DFT results

oxygen interstitial defect in a-Ga-Zn-O, Ga/Zn = 2/1, at a site where it rests at charge 0 as a peroxide ion, with O bonded to Ga at 1.89 Å, Ga at 2.00 Å, Zn at 2.45 Å, and O bonded to Zn at 1.97 Å, Ga at 2.07 Å, Fermi level at the conduction band minimum, against ½O2 | r2SCAN (remark: a learned potential made the glass; not checked against measurements, and a related check on crystals missed; a single hole may be bound too weakly; one site in one model) | charged-state formation energy (q = -1) -0.03 eV
Ta(CH3O)(NH) adsorbed on the N termination of epsilon-TaN(10-11) | rev-vdW-DF2 (remark: this method missed its lab check) | formation energy w.r.t. Ta(s) + CH4(g) + H2O(g) + NH3(g) + H2(g) -1.90 eV
F_O in low-density a-InGaZnO4 (5.53 g/cm³), average over sites, Fermi energy at the conduction band bottom, with respect to ½F2 and ½O2 | HSE06 (relaxed in HSE06) (remark: a learned potential made the glass; not checked against measurements; some of its traps are shallow in r2SCAN, and may ionise in a larger cell) | charged-state formation energy (q = -1) 0.10 eV
CH3CH(CH3)NC(CH3)NC(CH)CH3 on Al/Ni-terminated NiAl(110) | r²SCAN+rVV10//rev-vdW-DF2 (remark: the same calculation in rev-vdW-DF2 missed its lab check) | formation energy relative to CH4(g), NH3(g) and H2(g) 7.36 eV
Al(CH2CHCH2)I on Al/Rh-terminated RhAl(110) | r²SCAN+rVV10//rev-vdW-DF2 (remark: the same calculation in rev-vdW-DF2 missed its lab check) | ΔE_form (ref. Al(s), CH4(g), HI(g), H2(g)) -0.11 eV
N_O defect in a-In-Ga-Zn-O with a cation ratio of In:Ga:Zn = 2:2:1, O site, d(O–Ga) = 1.86, 1.92 Å and d(O–In) = 2.17 Å in the pristine structure, EF = E_CBM, chemical potentials from ½N2 and ½O2 | DD-PBE0 (remark: a learned potential made the glass; not checked against measurements, and a related check on crystals missed; one site in one model) | charged-state formation energy (q = +1) 6.27 eV | charged-state formation energy (q = -1) 3.21 eV
CHC(ads) on I-precovered Ru(0001) with an I areal density of 5.9 × 10^14 cm⁻², supercell area of 1.02 nm² | optB88-vdW//rev-vdW-DF2 (remark: the same calculation in rev-vdW-DF2 missed its lab check on clean surfaces) | formation energy relative to CH4(g) and H2(g) 3.08 eV | ΔE_ads relative to the clean surface (positive = weaker adsorption) 1.12 eV
fluorine interstitial defect in a-In-Zn-O, In/Zn = 1/5, at a site where it rests at charge -1 as a fluoride ion, with F bonded to Zn at 2.03 Å, Zn at 2.13 Å, Zn at 2.46 Å, Zn at 2.47 Å, In at 2.63 Å, Fermi level at the conduction band minimum, against ½F2 | HSE06 (relaxed in HSE06) (remark: a learned potential made the glass; not checked against measurements; one site in one model; includes a lasting rearrangement of the glass) | charged-state formation energy (q = -1) -2.60 eV
CH2CHCH2-precovered Rh(111) (3.0 CH2CHCH2 per nm²) with adsorbed NH2, supercell area of 1.01 nm² | rev-vdW-DF2 (remark: this method missed its lab check on clean surfaces) | formation energy relative to NH3(g) and H2(g) -0.27 eV | ΔE_ads relative to the clean surface (positive = weaker adsorption) 0.21 eV
N_O defect in a-In-Ga-Zn-O with a cation ratio of In:Ga:Zn = 2:1:3, O site originally coordinated by three In (2.10, 2.10, 2.26 Å) and one Zn (2.17 Å), EF at the CBM, relative to ½N2 and ½O2 | HSE06 (remark: a learned potential made the glass; not checked against measurements, and a related check on crystals missed; one site in one model) | charged-state formation energy (q = +1) 5.29 eV | charged-state formation energy (q = -1) 4.31 eV
SiI2CH3 on the Si-terminated C49-TiSi2(021) surface (a < c < b) | rev-vdW-DF2 (remark: this method missed its lab check) | formation energy relative to CH4(g), SiH4(g), HI(g) and H2(g) -2.31 eV
oxygen interstitial (O_i) in a-In-Ga-Zn-O with In:Ga:Zn = 1:3:6, at a site where it rests at charge 0 as a peroxide ion, with O bonded to Zn at 1.97 Å, In at 2.19 Å, and O bonded to Ga at 1.86 Å, Zn at 2.13 Å, Zn at 2.23 Å, Fermi level at the conduction band minimum, against ½O2 | r2SCAN (remark: a learned potential made the glass; not checked against measurements, and a related check on crystals missed; a single hole may be bound too weakly; one site in one model; a lower form of another sort isn't counted) | charged-state formation energy (q = -1) -0.54 eV
near-interface oxygen vacancy in a-La2O3/a-HfO2, 3.5 Å into the amorphous La2O3 from interface 2, site bonded to 4 La, EF at the VBM of amorphous La2O3, vs. O2 molecules | r2SCAN (remark: one site in one model; not checked against measurements) | ΔHf (q = +1) 3.30 eV
N* on Ir(111) with 7.8 pre-adsorbed CH* per nm², supercell area of 1.03 nm² | rev-vdW-DF2 (remark: this method missed its lab check on clean surfaces) | formation energy relative to NH3(g) and H2(g) 1.21 eV | ΔE_ads relative to the clean surface (positive = weaker adsorption) 0.72 eV
N_O defect in a-In-Ga-Zn-O with a cation ratio of In:Ga:Zn = 3:1:1, Fermi level at the conduction band edge, reference states ½N2 and ½O2, oxygen site with original nearest neighbors Ga (2.00 Å) and In (2.19, 2.32, 2.34 Å) | HISS (remark: a learned potential made the glass; not checked against measurements, and a related check on crystals missed; a single hole may be bound too weakly; one site in one model) | charged-state formation energy (q = 0) 5.17 eV
SiCl3* on Si-terminated TaSi2(10-12) | rev-vdW-DF2 (remark: this method missed its lab check) | formation energy relative to HCl(g), SiH4(g) and H2(g) -3.29 eV
near-interface oxygen vacancy in a-HfO2/a-InGaZn4O7, with the Fermi level at the a-InGaZn4O7 VBM and O2 molecules as reference state, 5.1 Å into a-InGaZn4O7 from interface 2, bonds to 2 gallium and 2 zinc | HISS (remark: one site in one model; the defect moves or rebonds away from this site; not checked against measurements) | ΔHf (q = +1) 2.12 eV
SiClF2 on Co/Si-terminated CoSi(100) | optB88-vdW//rev-vdW-DF2 (remark: the same calculation in rev-vdW-DF2 missed its lab check) | formation energy relative to HF(g), SiH4(g), HCl(g) and H2(g) -4.73 eV
CH2CC adsorbed on Mo/N-terminated β-Mo2N(001) | RPBE//rev-vdW-DF2 (remark: the same calculation in rev-vdW-DF2 missed its lab check; the program warned about an electronic state) | formation energy relative to CH4(g) and H2(g) 3.56 eV
N_O defect in a-In-Ga-Zn-O with a cation ratio of In:Ga:Zn = 4:1:1, on a threefold O site with In neighbors at 2.08, 2.12 and 2.13 Å in the pristine host, Fermi energy at the conduction band edge, with respect to ½N2 and ½O2 | HSE06 (relaxed in HSE06) (remark: a learned potential made the glass; not checked against measurements, and a related check on crystals missed; one site in one model) | charged-state formation energy (q = 0) 4.40 eV | charged-state formation energy (q = -1) 4.84 eV
oxygen interstitial (O_i) in a-In-Ga-Zn-O with In:Ga:Zn = 1:4:1, at a site where it rests at charge 0 as a peroxide ion, with O bonded to Zn at 1.96 Å, Ga at 2.08 Å, and O bonded to Ga at 1.88 Å, Zn at 2.08 Å, Fermi level at the conduction band minimum, against ½O2 | HSE06 (remark: a learned potential made the glass; not checked against measurements, and a related check on crystals missed; one site in one model) | charged-state formation energy (q = 0) 0.73 eV | charged-state formation energy (q = -2) -0.92 eV
Ti(HCl)CpNCl adsorbed on N/Ti-terminated TiN(100) | rev-vdW-DF2 (remark: this method missed its lab check; some starts fell apart, so it may be short-lived) | formation energy w.r.t. Ti(s) + CH4(g) + HCl(g) + NH3(g) + H2(g) 2.68 eV
N_O defect in a-In-Ga-Zn-O with a cation ratio of In:Ga:Zn = 2:1:2, Fermi level at Ec, reference states 1/2 N2 and 1/2 O2, first shell of the O site before defect formation: Zn 1.88 Å, Ga 2.07 Å, In 2.16 Å, In 2.34 Å | HSE06 (remark: a learned potential made the glass; not checked against measurements, and a related check on crystals missed; one site in one model) | charged-state formation energy (q = +1) 5.37 eV | charged-state formation energy (q = -1) 3.95 eV
interstitial O in amorphous In-Zn oxide (In:Zn = 1:3), at a site where it rests at charge 0 as a peroxide ion, with O bonded to Zn at 1.94 Å, Zn at 2.08 Å, Zn at 2.15 Å, and O bonded to Zn at 1.99 Å, Zn at 2.14 Å, Zn at 2.29 Å, Fermi level at the conduction band minimum, against ½O2 | HSE06 (remark: a learned potential made the glass; not checked against measurements, and a related check on crystals missed; one site in one model) | charged-state formation energy (q = 0) 0.81 eV